Calculated properties

compound & space group & experiment & theory & remark & heat of formation [eV per atom] \\
\hline
GeSiO$_{4}$ & I$\bar{4}$ & - & optB88-vdW & - & -2.1 \\
Mo$_{3}$NbSe$_{8}$ & Pmm2 & - & PBE+D3(BJ) & - & -0.7 \\
AgGaTe$_{2}$ & R3m & AgGaTe2 (I-42d): formation enthalpy -140.2 kJ/mol & optB88-vdW & - & -0.1 \\
TaNbP2 & Imm2 & - & PET-OMat-S (machine-learned potential) & - & -1.0 \\
Sc2GaAlO6 & Cm & - & DFT-LDA & - & -3.2 \\
Nb$_{3}$SnS$_{8}$ & P$\bar{4}$m2 & - & GGA-PBE & - & -0.5 \\
WSnS$_{4}$ & P2/m & - & rVV10 & doubtful: it includes the strain energy of another functional's geometry & -0.5 \\
CrGe2Se3 & Immm & - & SevenNet-l3i5 (machine-learned potential) & - & -0.2 \\
CdZnO$_{2}$ & P3m1 & - & r²SCAN & - & -1.4 \\
IrInAs & F$\bar{4}$3m & - & PET-MAD-S 1.6 (machine-learned potential) & - & -0.1 \\
RuCo$_{2}$ & C2/m & - & DFT-LDA & doubtful: it includes the strain energy of another functional's geometry & 0.2 \\
In$_{3}$PAs$_{2}$ & I$\bar{4}$m2 & - & LAK & - & -0.5 \\
CdMgSSe & P3m1 & - & GGA-PBEsol & - & -0.9 \\
skutterudite LaRu$_{4}$P$_{12}$ & - & - & GGA-PBE & - & -0.7 \\
Si$_{3}$GeSn$_{2}$ & P3m1 & - & GGA-PBE & - & 0.2 \\
SnTiO$_{3}$ & Amm2 & - & MACE-MPA-0 (machine-learned potential) & - & -2.4 \\